## potassium lithium plutonium chloride KLiPuCl₅ (space group C2/c, no. 15)
r²SCAN+rVV10 results
magnetic moment at the Pu site: 4.71 μ_B

## lutetium cobalt bromide Lu₆CoBr₁₀ (space group P1̄, no. 2)
r²SCAN+rVV10 results
Lu 5d orbital occupancy per atom: 1.9
mean energy of the filled lutetium 5d states measured from the valence band edge: -3.23 eV
Lu 4f orbital occupancy per atom: 14
mean energy of the filled lutetium 4f states measured from the valence band edge: -5.53 eV
Co 3d orbital occupancy per atom: 7.8
mean energy of the filled cobalt 3d states measured from the valence band edge: -1.86 eV

## rubidium neodymium plutonium oxide Rb₂NdPuO₆ (space group Fm3̄m, no. 225)
DFT-r2SCAN results
M_tot (excl. 4f): 0.00 μB per formula unit

## potassium barium vanadium sulfide K₄BaV₂S₈ (space group Ibam, no. 72)
r²SCAN with spin–orbit coupling results
valence-band spin-splitting energy: 0.00 meV
VB spin-splitting coefficient α: 0.00 eV Å
conduction-band spin splitting: 0.00 meV
conduction-band spin-splitting constant α: 0.00 eV Å

## strontium copper thorium selenide Sr₂Cu₂ThSe₅ (space group C2/m, no. 12)
r²SCAN with spin–orbit coupling results
electronic band gap at the r2SCAN+SOC level: 0.88 eV

## La2Pt4GaAs3 (space group P-4m2)
DFT-r2SCAN results
average Bader charge of La: 1.66 e
average Bader charge of Pt: -0.88 e
average Bader charge of Ga: 0.49 e
average Bader charge of As: -0.10 e

## C6H4Cl2CuN2 (space group P21/c)
r²SCAN+rVV10 results
magnetic moment at the Cu site: 0.60 μ_B

## L11 NiCu (space group R3̄m, no. 166)
DFT-r2SCAN results
absorption cross section per unit volume of a small sphere in water from 400 to 700 nm: 18 μm²/μm³
absorption cross section per unit volume of a small sphere in water from 700 to 1350 nm: 4.4 μm²/μm³